Computed values

With r2SCAN meta-GGA, we obtain for TaNbRh6 in P4/mmm, no. 123 (-4.5% biaxial strain in the (001) plane, other dimensions held) a density of states within about 0.2 eV of the Fermi level of 0.445 states/eV per atom, an energy relative to the unstrained cell of 137.7 meV/atom and a mean in-plane stress, positive in tension of -37.57 GPa.
Calculations on SnZn5Se5Te in P3m1, no. 156 with DFT (PBEsol) yield a volume of 23.9 Å³/atom.